DFT results

| Crystal | Case | Theory | Remark | Elastic stiffness C11 [GPa] | Elastic stiffness C12 [GPa] | Elastic stiffness C13 [GPa] | Elastic stiffness C33 [GPa] | Elastic stiffness C44 [GPa] |
|---|---|---|---|---|---|---|---|---|
| Y-doped wurtzite AlN with Y on 8.33% of cation sites, confined to alternate (0001) planes | stress-free, Al44Y4N48 cell, single domain | DFT (LDA) | not checked against measurements | 350 | 145 | 119 | 327 | 102 |